First-principles data

Y2Co3 (Cmce) was studied in r2SCAN+rVV10, from the optical spectrum, where its plasma frequency of the Drude term equals 1.80 eV.

Tb2PtAl4Ge2 (I4/mmm) was studied in r2SCAN, where its atomic volume equals 19.2 Å³/atom.

Within r2SCAN, a (210)-oriented NbCuGe surface (Pnma) is found to have a workfunction of 4.63 eV.

Within r2SCAN, a (131)-oriented YHf5N6 surface (C2/m) is found to have a surface formation energy of 1.57 J/m^2.